PBEsol predicts that Ru2Ni3Cu2 in R3m has a minimum optical phonon frequency ω_min at the Γ point (imaginary modes negative) of 59.45 cm^-1.
PBEsol predicts that BeAg2I4 in I-42m has a minimum optical phonon frequency ω_min at the Γ point (imaginary modes negative) of 30.10 cm^-1.
MACE-MPA-0 (machine-learned potential) predicts that Sc2RhPd in P4/mmm has a minimum optical phonon frequency ω_min at the Γ point (imaginary modes negative) of 96.15 cm^-1.
EAM (force field) gives AlMgNiPt in F-43m a minimum optical phonon frequency ω_min at the Γ point (imaginary modes negative) of 116.6 cm^-1.
SevenNet-l3i5 (machine-learned potential) predicts that FeTi2V in P4/mmm has a minimum optical phonon frequency ω_min at the Γ point (imaginary modes negative) of 143.6 cm^-1.
MACE-MPA-0 (machine-learned potential) predicts that NiZn2Al6 in P-62m has a minimum optical phonon frequency ω_min at the Γ point (imaginary modes negative) of 86.25 cm^-1.
MACE-MPA-0 (machine-learned potential) gives In2Nb5 in C2/m a minimum optical phonon frequency ω_min at the Γ point (imaginary modes negative) of 73.35 cm^-1.
PET-OMAD-S (machine-learned potential) predicts that Al2HfSc4 in R-3m has a minimum optical phonon frequency ω_min at the Γ point (imaginary modes negative) of 99.73 cm^-1.
PBEsol predicts that Ru4Ir5 in I4/mmm has a minimum optical phonon frequency ω_min at the Γ point (imaginary modes negative) of 129.1 cm^-1.
PBEsol gives CaTi2Ir2 in I4/mmm a minimum optical phonon frequency ω_min at the Γ point (imaginary modes negative) of 109.8 cm^-1.
PBEsol predicts that HfIr2Y in P4/mmm has a minimum optical phonon frequency ω_min at the Γ point (imaginary modes negative) of 86.04 cm^-1.
PET-OMAD-S (machine-learned potential) gives AlInTe3 in Cc a minimum optical phonon frequency ω_min at the Γ point (imaginary modes negative) of 35.63 cm^-1.
PET-OMat-S (machine-learned potential) predicts that AlIrMo in Imma has a minimum optical phonon frequency ω_min at the Γ point (imaginary modes negative) of 69.57 cm^-1.
SevenNet-l3i5 (machine-learned potential) gives ScTiAg4 in P4/mmm a minimum optical phonon frequency ω_min at the Γ point (imaginary modes negative) of 79.09 cm^-1.
PBEsol predicts that Nb2Sn in I4/mmm has a minimum optical phonon frequency ω_min at the Γ point (imaginary modes negative) of 165.6 cm^-1.
PET-MAD-S 1.6 (machine-learned potential) predicts that Al2Cu8Ga in P-1 has a minimum optical phonon frequency ω_min at the Γ point (imaginary modes negative) of 102.4 cm^-1.
PBEsol gives CuInLu in P-62m a minimum optical phonon frequency ω_min at the Γ point (imaginary modes negative) of 74.53 cm^-1.
PBEsol predicts that Ag2GeHgSSe3 in Cm has a minimum optical phonon frequency ω_min at the Γ point (imaginary modes negative) of 20.21 cm^-1.
PBEsol predicts that AuCu2Zn in I4/mmm has a minimum optical phonon frequency ω_min at the Γ point (imaginary modes negative) of 104.0 cm^-1.
PBEsol predicts that CS5Y5 in C2/m has a minimum optical phonon frequency ω_min at the Γ point (imaginary modes negative) of 100.2 cm^-1.
PBEsol gives Ba4MgIn in P4/mmm a minimum optical phonon frequency ω_min at the Γ point (imaginary modes negative) of 27.34 cm^-1.
PET-OMat-S (machine-learned potential) gives GePd2Sc2 in C2/c a minimum optical phonon frequency ω_min at the Γ point (imaginary modes negative) of 78.83 cm^-1.
PET-MAD-S 1.6 (machine-learned potential) predicts that Hf3SiN in Cmcm has a minimum optical phonon frequency ω_min at the Γ point (imaginary modes negative) of 94.70 cm^-1.
PET-MAD-S 1.6 (machine-learned potential) gives Ge2Hf2Pd in P4/mbm a minimum optical phonon frequency ω_min at the Γ point (imaginary modes negative) of -41.22 cm^-1.